tetragonal zirconium dioxide; DFT-r2SCAN; density ρ 6.03 g/cc; signed distance to the hull of all other phases (positive above) 27 meV per atom; cohesive energy per atom 7.51 eV atom⁻¹ [measured: density 6.1 g/cm³ (tetragonal); ZrO2 (phase not stated): cohesive energy 7.573 eV per atom (heats of formation)]